Simulation summary

At the B2GP-PLYP-D3(BJ)//ωB97X-D3(BJ) level, gaseous Ni(EtCp)H (name: (ethylcyclopentadienyl)hydridonickel) (remark: the singlet is spin-contaminated, so the true gap is probably about twice this) shows a singlet–triplet electronic energy gap (ES − ET) of 0.42 eV.
At the ωB97M-V//ωB97X-D3(BJ) level, gaseous V(OH)4⁻ (triplet, anion of: tetrahydroxovanadium) (remark: the singlet is spin-contaminated, so the true gap is probably about twice this) shows a singlet–triplet electronic energy gap (ES − ET) of 0.53 eV.
At the B2GP-PLYP-D3(BJ)//ωB97X-D3(BJ) level, gaseous V(O)H (name: hydridooxovanadium) (remark: the singlet is spin-contaminated, so the true gap is probably about twice this) shows a singlet–triplet electronic energy gap (ES − ET) of 0.32 eV.
According to ωB97M-V//ωB97X-D3(BJ), gaseous Rh(CO)(N2)⁺ (triplet, cation of: carbonyl(dinitrogen)rhodium) (remark: the singlet is spin-contaminated, so the true gap may differ much) has a singlet–triplet electronic energy gap (ES − ET) of 0.17 eV.
According to B2GP-PLYP-D3(BJ)//ωB97X-D3(BJ), gaseous VH4⁺ (triplet, rearranged, cation of: vanadium tetrahydride) (remark: the singlet is spin-contaminated, so the true gap may differ much; spin-contaminated) has a singlet–triplet electronic energy gap (ES − ET) of 0.36 eV.
According to B2GP-PLYP-D3(BJ)//ωB97X-D3(BJ), gaseous TiFCl (name: chlorofluorotitanium) (remark: the singlet is spin-contaminated, so the true gap is probably about twice this) has a singlet–triplet electronic energy gap (ES − ET) of 0.44 eV.
According to r²SCAN-D4//ωB97X-D3(BJ), gaseous Sb(SH) (name: (sulfanyl)antimony) (remark: the singlet is spin-contaminated, so the true gap is probably about twice this) has a singlet–triplet electronic energy gap (ES − ET) of 0.21 eV.
According to ωB97M-V//ωB97X-D3(BJ), gaseous IrI4⁻ (triplet, anion of: iridium tetraiodide) (remark: a ground state's spin is unsure) has a singlet–triplet electronic energy gap (ES − ET) of 0.17 eV.
At the ωB97M-V//ωB97X-D3(BJ) level, gaseous Ni(dmap)⁻ (triplet, anion of: (1-dimethylamino-2-propoxo)nickel) (remark: the singlet is spin-contaminated, so the true gap is probably about twice this; a ground state's spin is unsure) shows a singlet–triplet electronic energy gap (ES − ET) of 0.14 eV.
At the r²SCAN-D4//ωB97X-D3(BJ) level, gaseous SiEt⁻ (triplet, anion of: ethylsilicon) (remark: the singlet is spin-contaminated, so the true gap is probably about twice this) shows a singlet–triplet electronic energy gap (ES − ET) of 0.16 eV.
At the B2GP-PLYP-D3(BJ)//ωB97X-D3(BJ) level, gaseous RhCp2⁻ (triplet, anion of: bis(cyclopentadienyl)rhodium) (remark: the singlet is spin-contaminated, so the true gap is probably about twice this) shows a singlet–triplet electronic energy gap (ES − ET) of 0.27 eV.
At the ωB97M-V//ωB97X-D3(BJ) level, gaseous MoMe(CO)2⁻ (triplet, anion of: dicarbonyl(methyl)molybdenum) (remark: a ground state's spin is unsure) shows a singlet–triplet electronic energy gap (ES − ET) of 0.10 eV.